Simulation summary

Task: estimate the HSE06 ΔSCF on r²SCAN+rVV10 geometries result for a surface Hf atom (bonded to 6 O and H, and to C of the adsorbate; 1.5 Å below the adsorbate-free surface's top heavy atom) beside intact adsorbed HfCp(NMe2)3 on clean m-HfO2(-111) (coverage 0.76 per nm²) (remark: its lab check passed, but had no case like this; its calibration, in a metal, may not carry over; less sure for a transition metal in a compound).
Answer: BE(Hf 4f7/2) relative to E_vac of the surface prior to adsorption (single-line experimental calibration) 21.58 eV

Task: estimate the HSE06 ΔSCF on r²SCAN+rVV10 geometries result for a Hf atom (in C8H20HfN2; bonded to 2 N, and to 2 O of the surface) of the adsorbed product of the step O-H* + O-Hf(NEt2)3* → (O)2Hf(NEt2)2* + HNEt2 (earlier: Hf(NEt2)4 binds at O-H and loses NEt2 as HNEt2) on amorphous SiO2 with 4.1 OH groups/nm² (coverage 0.69 per nm²) (remark: its lab check passed, but had no case like this; one small patch, and a learned potential made the glass; the surface is metastable, as it has a lower form; its calibration, in a metal, may not carry over; the product may have lower forms; less sure for a transition metal in a compound).
Answer: BE(Hf 4f7/2) relative to E_vac of the surface prior to adsorption (single-line experimental calibration) 21.02 eV